Calculated properties

Crystal  Symmetry  Case  Theory  Result
Na3NbO8  I-42m  -  PW91  conduction-band effective mass 2.41 m0
Al7N2P3As2  Cm, no. 8  at 3 GPa  DFT-PBEsol  maximum first-shell Al–neighbour separation r_max 2.389 Å; volume change -2.886 %